DFT results

Calculations on Ba2CaTeO6 [Fm-3m] (at 300 K) with r²SCAN yield a median mean free path Λ of thermal energy carriers of 8.8 nm, a median speed of heat-carrying phonons of 2.9 km s⁻¹ and a median relaxation time of heat-carrying phonons of 3.5 ps.

With r2SCAN+rVV10, we obtain for CoCrS₂ [P4̄m2] (evaluated at temperature T = 600 K) a median mean free path Λ of thermal energy carriers of 48 nm, a median speed of heat-carrying phonons of 3.5 km s⁻¹ and a median relaxation time of heat-carrying phonons of 16 ps.

With r2SCAN+rVV10, we obtain for CuScTe₂ [R3m] (evaluated at temperature T = 300 K) a median mean free path Λ of thermal energy carriers of 53 nm, a median speed of heat-carrying phonons of 1.9 km s⁻¹ and a median relaxation time of heat-carrying phonons of 25 ps.

Calculations on ZnInGaTeSe₃ [P1] (evaluated at temperature T = 300 K) with r2SCAN+rVV10 yield a median mean free path Λ of thermal energy carriers of 89 nm, a median speed of heat-carrying phonons of 1.9 km s⁻¹ and a median relaxation time of heat-carrying phonons of 42 ps.